DFT results

Ga5Al5BiSb7As2 (P1); r2SCAN; modulus of rigidity (G): 35 GPa; Young's modulus E: 87 GPa
Li2BeSiS4 (Pc), temperature: 300; Boltzmann equation in PET-MAD, on a structure that the potential relaxed and DFT didn't; relative weight of the Wigner coherence term in κ_lat at room temperature (BTE with an ML interatomic potential): 1.36 %; relative contribution of four-phonon processes to the scattering of heat-carrying modes at room temperature, from the Boltzmann transport equation with a machine-learned potential: 8.9 %; phonon mean free path at 50% cumulative lattice thermal conductivity at room temperature (BTE, machine-learning potential): 112.8 nm; aa component of the lattice thermal conductivity tensor at room temperature (phonon Boltzmann equation, ML interatomic potential): 12.37 W/(m·K); b-axis lattice thermal conductivity at room temperature (machine-learned interatomic potential, phonon BTE): 11.51 W/(m·K); c-axis phonon thermal conductivity κ_ph at room temperature (Boltzmann transport equation, MLFF): 11.63 W/(m·K)